Simulation summary

formula  symmetry  method  shear modulus [GPa]  Young's modulus [GPa]  Poisson ratio  density [g/cm³]  hydrostatic bulk modulus [GPa]  universal anisotropy index
C10H10ClNO4  P21/m  r²SCAN+rVV10  6.6  17.3  0.32  1.63  13.9  1.7